Calculated properties

an O vacancy with added H near the interface of monoclinic HfO2(001) on amorphous SiO2 (1.5 Å into the monoclinic HfO2 from interface 1) was studied in HISS (remark: one site in one model; a metastable level in HSE06; the defect moves or rebonds away from this site; includes a wider rearrangement of the stack; the same calculation in HSE06 missed its lab check), where its (0/-1) charge transition level above the VBM of monoclinic HfO2 equals 5.32 eV.